Simulation summary

r2SCAN+rVV10 predicts that a Cl atom (in ClF; bonded to F, and to O of the surface) of reacted ClF3 (split into ClF (on O) and 2 × F (on Hf)) on bare m-HfO₂(001) surface (at a coverage of 0.95/nm²) (remark: the surface is metastable, as it has a lower form; other products may be lower) has a bond distance R(Cl–F) of 1.73 Å, a Cl–O bond length to the surface of 1.55 Å and a height relative to the topmost heavy atom of the surface before adsorption of 1.5 Å.